| Formula | Space group | System | Theory | Remark | Result |
|---|---|---|---|---|---|
| rhodium | Fm-3m, no. 225 | under a constant hydrostatic tension of 2 GPa, in tension along [100], other stresses relaxed, stress and strain counted from the hydrostatic state | RPBE | past the first instability in r2SCAN | tensile stress (true) at 27.5% extension 30.5 GPa; tensile stress (true) at 30% extension 30.6 GPa; tensile stress (true) at 32.5% extension 30.4 GPa; tensile stress (true) at 35% extension 29.9 GPa |
| silicon | Fd-3m, no. 227 | ordered substitutional alloy with C occupying 1/32 of the Si sites, neutral Si31C cell of symmetry I-43m, in tension along [111], other stresses relaxed | r2SCAN | past the peak, where the crystal may have given way | tensile stress (true) at 13.1% extension 16.8 GPa |